DFT results

Q: What does r2SCAN meta-GGA give for Y3ZnAl3Ge2 [P-62m]?
A: The Re εr at 633 nm wavelength is 5.4 and the imaginary part of the dielectric function at 633 nm is 27.

Q: What does r2SCAN meta-GGA give for tetragonal AlCuMn [P4/nmm]?
A: The Re εr at 633 nm wavelength is -0.60 and the imaginary part of the dielectric function at 633 nm is 26.

Q: What does r2SCAN meta-GGA give for monoclinic AuGa₃In [P2₁/m]?
A: The Re εr at 633 nm wavelength is -31 and the imaginary part of the dielectric function at 633 nm is 28.

Q: What does r2SCAN meta-GGA give for tetragonal BMgPd₂Pt [P4/mmm]?
A: The Re εr at 633 nm wavelength is -2.6 and the imaginary part of the dielectric function at 633 nm is 31.